1. MoMn₄N₅ in R3m, neutral vacant N site (Va_{N}): r²SCAN change in net magnetic moment per vacancy 0.08 μ_B
2. Sc₄SbO₁₆As₃ in P-4m2, neutral vacant O site (Va_{O}): r²SCAN change in net magnetic moment per vacancy 0.00 μ_B
3. Sr4GeTe2 in I-42d, neutral Te vacancy: r2SCAN+rVV10 change in net magnetic moment per vacancy 0.00 μ_B
4. CuInTe2 in I-42d, neutral Cu vacancy: r2SCAN+rVV10 change in net magnetic moment per vacancy 0.00 μ_B
5. Zr₃₁CrO₁₅N₃₃ in P1, neutral vacant N site (Va_{N}): r²SCAN change in net magnetic moment per vacancy 3 μ_B
6. PtMg₂Ca in Pnma, neutral vacant Mg site (Va_{Mg}): r²SCAN change in net magnetic moment per vacancy 0.00 μ_B
7. Bi₂SiO₄ in Ccce, neutral vacant Bi site (Va_{Bi}): r2SCAN+rVV10 change in net magnetic moment per vacancy 0.00 μ_B
8. Ta₂Th₂O₉ in C222₁, neutral vacant O site (Va_{O}): r²SCAN change in net magnetic moment per vacancy 0.00 μ_B